Calculated properties

| Crystal | Space group | Method | Formation energy [eV atom⁻¹] |
|---|---|---|---|
| Lu2RhPd | Fm-3m | r²SCAN | -1.0 |